r²SCAN+SOC run on HfV₅ (P3̄m1), lattice parameters set to NbV₅ values finished: computed energy band gap = 0.0 eV
DD-RSH-CAM+SOC run on Ga3Al2P2Sb3 (R3m) finished: computed energy band gap = 0.5 eV
hybrid DFT (HSE06) run on LuSi (Cmcm) finished: computed energy band gap = 0.0 eV [lab value: band gap 0 eV (metallic, no gap)]
revM06 run on InAl2P3 (P3m1), -0.5% biaxial strain in the (0001) plane finished: computed energy band gap = 3.2 eV
hybrid DFT (HSE06) run on Ge₂N₂O (Cmc2₁), +2% uniaxial strain parallel to [010] finished: computed energy band gap = 4.4 eV
hybrid DFT (HSE06) run on O₈Pb₅SiSn (Imm2) finished: computed energy band gap = 2.7 eV
DD-RSH-CAM run on germanium(IV) fluoride (I4̄3m), at 1 GPa finished: computed energy band gap = 13.5 eV
DFT (PBEsol) run on BaPtSb₂ (P2/m), lattice parameters set to BaPtAs₂ values finished: computed energy band gap = 0.0 eV